## AuCdCuSnTe₄ in I-4, #82
PBEsol results
elastic constant C44: 23.06 GPa
Poisson's ratio (Hill average): 0.350
longitudinal speed of sound in a polycrystal: 3.291 km/s
transverse speed of sound in a polycrystal: 1.579 km/s
elastic Debye temperature: 168.6 K

## S₂Se₄SiSn₂ in P3m1, #156
HSE06+D3 results
computed band gap: 0.8 eV